First-principles data

Within GGA-PBEsol, Y2Pt2Te (No. 187) (fixed Y2Ni2Te cell) (remark: doubtful) is found to have a phonon-limited basal-plane resistivity at 300 K of 61.68 μΩ cm, a phonon-limited resistivity along the c axis at 300 K of 101.1 μΩ cm, a total EPC strength λ of 0.146 and a mean free path of electrons at 300 K of 9.490 nm.

Within r²SCAN, Ta2P3 (No. 187) is found to have a phonon-limited basal-plane resistivity at 300 K of 88.47 μΩ cm, a phonon-limited resistivity along the c axis at 300 K of 171.0 μΩ cm, a total EPC strength λ of 0.941 and a mean free path of electrons at 300 K of 1.979 nm.

ZrNiAgAl (No. 187) was studied in r²SCAN, where its phonon-limited basal-plane resistivity at 300 K equals 38.37 μΩ cm, its phonon-limited resistivity along the c axis at 300 K equals 117.7 μΩ cm, its total EPC strength λ equals 0.340 and its mean free path of electrons at 300 K equals 5.018 nm.

LaMg6Al2 (No. 123) was studied in r²SCAN, where its phonon-limited basal-plane resistivity at 300 K equals 13.39 μΩ cm, its phonon-limited resistivity along the c axis at 300 K equals 14.06 μΩ cm, its total EPC strength λ equals 0.275 and its mean free path of electrons at 300 K equals 14.10 nm.

VTa3 (No. 123) (fixed VW3 cell) was studied in GGA-PBEsol, where its phonon-limited basal-plane resistivity at 300 K equals 12.82 μΩ cm, its phonon-limited resistivity along the c axis at 300 K equals 12.50 μΩ cm, its total EPC strength λ equals 0.939 and its mean free path of electrons at 300 K equals 3.342 nm.

Within r²SCAN, NbPd2Al (No. 123) is found to have a phonon-limited basal-plane resistivity at 300 K of 14.39 μΩ cm, a phonon-limited resistivity along the c axis at 300 K of 20.01 μΩ cm, a total EPC strength λ of 0.455 and a mean free path of electrons at 300 K of 7.380 nm.

Within r²SCAN, Si2CGe (No. 186) is found to have a phonon-limited basal-plane resistivity at 300 K of 45.52 μΩ cm, a phonon-limited resistivity along the c axis at 300 K of 120.3 μΩ cm, a total EPC strength λ of 0.365 and a mean free path of electrons at 300 K of 7.166 nm.

Within GGA-PBEsol, YRuP (No. 189) is found to have a phonon-limited basal-plane resistivity at 300 K of 191.4 μΩ cm, a total EPC strength λ of 0.310 and a mean free path of electrons at 300 K of 7.373 nm.